DFT results

formula, symmetry, system, theory, result
Sn2GeSi3N8, No. 6, -, SevenNet-0 (machine-learned potential), minimum optical phonon frequency ω_min at the Γ point (imaginary modes negative) 75.16 cm^-1
chalcopyrite cadmium silicon arsenide, -, under biaxial strain of +1.5% in the (001) plane, PET-OMat-S+D3(BJ) (machine-learned potential), cell volume per atom 24.0 Å3/atom
TiZr2C, No. 194, under biaxial strain of -1.6% in the (0001) plane, PBEsol, a 3.167 Å; lattice parameter c 15.23 Å; crystallographic density Dx 6.084 g/cc; mean NN distance 2.465 Å; shortest Zr nearest-neighbour distance 2.260 Å; maximum first-shell bond length around zirconium 2.260 Å
Ta2CrC3, P-3m1, -, PBEsol, crystallographic density Dx 12.24 g/cc; mean NN distance 2.147 Å; a 3.116 Å; lattice parameter c 7.260 Å; average distance from the Cr site to its 6 nearest neighbors 2.099 Å